When interstitial silicon near the interface of SiO₂ on Si₃N₄ (2.4 Å from interface 1 inside amorphous Si₃N₄, coordinated by 2 N + 1 O + 1 Si in the +2 charge state and by 2 N + 1 Si in the -2 state) is calculated with TASK (remark: one site in one model; a metastable level in HSE06; includes a wider rearrangement of the stack; the defect moves or rebonds away from this site; its depth differs with its charge; the same calculation in HSE06 missed its lab check), the (0/-1) charge transition level above the VBM of amorphous Si₃N₄ is 3.01 eV and the (-1/-2) charge transition level above the VBM of amorphous Si₃N₄ is 3.12 eV.